DFT results

crystal & space group & system & theory & remark & result \\
\hline
orthorhombic carbon ditelluride (CTe2) & Pbcn, #60 & at 0.5 GPa & r2SCAN+D3(BJ) & without LO-TO splitting & highest-frequency Γ mode without LO–TO splitting 1130 cm-1 \\
V2MoSi & Ama2 & - & r²SCAN & - & density of states within about 0.2 eV of the Fermi energy 0.701 states/eV per atom \\